r²SCAN molecular dynamics gives one impact of a neutral 50 eV Ar atom on freestanding 1LG (incident along the normal, aimed at a point 0.1 Å from the middle of the widest gap between the top atoms, on a line that passes 1.32 Å from C at the top and 1.36 Å from C at the top, slab at 0 K, depths below the host's highest atom, negative above it) (remark: one trajectory, not a mean) a gain in potential energy (at 0.8 fs) of -0.02 eV, a gain in potential energy (at 5 fs) of 0.45 eV, a gain in potential energy (at 9.3 fs) of 3.78 eV, a gain in potential energy (at 13.8 fs) of 15.41 eV, a gain in potential energy (at 16 fs) of 21.26 eV and a gain in potential energy (at 21.4 fs) of 28.23 eV.
PBE0-D3(BJ)//ωB97X-D3(BJ) predicts that the oxidative addition IrH(PF3)3(g) + Si2H6(g) → IrH(SiH3)2(PF3)3(g) (remark: the same calculation in ωB97M-V missed its lab check on activation energies) has an activation enthalpy at 298 K (from separated reactants, singlet path) of -11.2 kJ/mol.
TASK predicts that V_O near the interface of orthorhombic HfO2 with its (100) face on amorphous SiO2 (1.8 Å into the orthorhombic HfO2 from interface 1, at a site bonded to 3 Hf) (remark: one site in one model; the same calculation in HSE06 missed its lab check) has an effective correlation energy U (charge 0) of 1.03 eV and an effective correlation energy U (charge -1) of -0.34 eV.
r²SCAN+rVV10//rev-vdW-DF2 gives the reaction MoH2Cp2* → MoH2(Cp)* + (Cp)* on Mo(110) precovered with 10.3 CO per nm² (1.75 nm² cell) (remark: the same calculation in rev-vdW-DF2 missed its lab check on clean surfaces' barriers; the saddle has no imaginary mode on a rigid slab; any barrier to entering the layer is left out) an energy of the transition state relative to the gas-phase reactant of -2.30 eV.
r²SCAN predicts that a Zn atom (bonded to 4 O and 1 H; to 5 O without the defect; 2.04 Å from the defect) at an O vacancy holding one H (charge +1; as H on metal; the missing O was bonded to 1 In and 3 Zn; nearest metals Zn at 1.7 Å, Zn at 2.2 Å, In at 2.2 Å, Zn at 2.5 Å and Zn at 3.2 Å) in amorphous In-Zn oxide (In:Zn = 1:3) (remark: such values missed their lab check; a learned potential made the glass) has a quadrupole coupling C_Q of ⁶⁷Zn of -9.3 MHz and a field-gradient asymmetry η of 0.76.
HSE06 + transition-state theory with a kT/h prefactor predicts that a non-defective Al-O bond near the Al2O3-on-In0.5Ga0.5As(001) interface (As-terminated) (1.0 Å into the amorphous Al2O3 from interface 1, the upper As-terminated (001) face of In0.5Ga0.5As against Al2O3, total charge 0, reaction: Al-O + HCl → Al-Cl + H-O) (remark: one path at one site in one model; the bonds that change differ from those named; an end point may not be fully relaxed; more than one step, with one saddle converged; not checked against measurements) has a log10 of the zero-point-corrected reverse rate per second (at 125 °C) of -10.3 and a log10 of the zero-point-corrected reverse rate per second (at 400 °C) of -0.6.
r²SCAN ΔSCF on r²SCAN+rVV10 geometries predicts that a C atom (bonded to H, 2 C and Ru; one of 5 alike) of intact adsorbed (benzene)(1,3-cyclohexadiene)ruthenium on Ru(0001), with a quarter layer of O in hcp hollows (2×2) (coverage 0.99 per nm²) (remark: not checked against measurements; partly dissociated, with a bond stretched by over 18%; at best metastable, as a reacted form is lower) has a core-level C 1s binding-energy shift (relative to C bonded to H, 2 C and Ru in gaseous Ru(C6H6)(chd), a weighted mean over 10 such atoms, after adding the adsorbate-free surface's work function) of -0.07 eV, an initial-state part of the C 1s shift (relative to C bonded to H, 2 C and Ru in gaseous Ru(C6H6)(chd), a weighted mean over 10 such atoms, after adding the adsorbate-free surface's work function) of 1.81 eV and a final-state (screening) part of the C 1s shift (relative to C bonded to H, 2 C and Ru in gaseous Ru(C6H6)(chd), a weighted mean over 10 such atoms, after adding the adsorbate-free surface's work function) of -1.88 eV.
r²SCAN on r²SCAN+rVV10 geometries gives a C atom (in CH3AlClO3; bonded to 3 H and O) of the adsorbed product of the step O-AlMeCl* + O3 → O-AlCl(OOOMe)* (earlier: AlMe2Cl monomer binds at O-H and loses Me as CH4) on hydroxylated α-Al2O3(0001), with 15.3 bridging OH per nm² (coverage 0.73 per nm²) (remark: the product may have lower forms) a Bader charge of C (ground state) of 0.44 e, a Bader charge of C (with the core hole, counting its charge) of -0.60 e and an adsorbate's gain of Bader electrons with the core hole (which overstates the charge transfer) of 0.09.
ωB97M-V//ωB97X-D3(BJ) predicts that dissociative ionization of gas-phase ZrCl3(hmds) via e⁻ + ZrCl3(hmds) → ZrCl3 + hmds⁺ (rearranged isomer) + 2 e⁻ (hmds: bis(trimethylsilyl)amido) (remark: not checked against measurements) has a thermochemical threshold energy at 0 K of 10.20 eV.
r²SCAN gives silicon (space group Fd-3m) with a substitutional sulfur concentration of 1.5×10²¹ atoms/cm³ (3.12 at.%) (periodic array of neutral dopants, at the undoped r2SCAN lattice) a mean linear lattice strain if the cell were freed of -0.064 % and a linear lattice strain per dopant density of -0.41 Å³.
DD-PBE0 on r²SCAN geometries gives an extra Rh atom in amorphous SrTiO3 (charge 0, mean over cells) (remark: not checked against measurements; a learned potential made the glass) a barrier to migrate 10 Å from its lowest site of 1.44 eV.
PBEsol on r²SCAN geometries gives potassium diffusion via vacancies in hexagonal Ti5Si3 (pentatitanium trisilicide) [P63/mcm] (on Ti's site, paired with a vacancy of Ti) (remark: not checked against measurements) a solute-vacancy binding energy (positive if they attract) of 0.47 eV.
ωB97X-D3(BJ) gives the transition structure for formation of MoBr3Cl and BBrCl2 via gas-phase ligand exchange of MoBr4 with BCl3 (triplet path, step 2 of 2) a magnitude of the imaginary frequency of 136 cm-1, a total Hirshfeld charge on the first reactant's atoms of 0.09 e and a net spin population on the first reactant's atoms of 1.94.
rev-vdW-DF2 predicts that Al(CH3)3I adsorbed on Al-terminated Al3Ta(110) precovered with 8.6 C per nm² (1.4 nm² cell) (remark: the surface itself rearranges; the layer rearranges into a lower form than its reference; an adsorbate has partly split; the layer has a lower arrangement that the search missed; may include a further rebuilding of the surface) has a shortest bond from adsorbate C to surface Al of 2.50 Å, a shortest bond from adsorbate I to surface Al of 2.77 Å, a longest Al-C bond length within the adsorbate of 2.01 Å and a Al-I bond length within the adsorbate of 3.10 Å.
r²SCAN gives interstitial hydrogen in amorphous indium gallium tin oxide (In:Ga:Sn = 4:1:1) (charge -1, as a hydroxyl whose O is bonded to In at 2.17 Å, In at 2.26 Å, In at 2.26 Å, with the next O 1.38 Å from H) (remark: a learned potential made the glass; this method's wavenumbers just missed their lab check) a harmonic O-H stretch wavenumber of 2110 cm-1, a O-H bond length of 1.053 Å and a Bader charge of H of 0.63 e.
BEEF-vdW on rev-vdW-DF2 geometries predicts that an ordered monolayer of the alcohol C8H18O (R-OH → RO* + H*, R = octyl, H* on a surface anion) on unpassivated (110) face of rutile-structured TiO2 (3.49 molecules per nm², 2 per cell) (remark: not checked against measurements; sensitive to the slab's thickness; protons moved, so the layer isn't quite the equation's product) has a reaction energy per molecule (from the uncoated surface and the gas, negative if favourable) of -1.29 eV.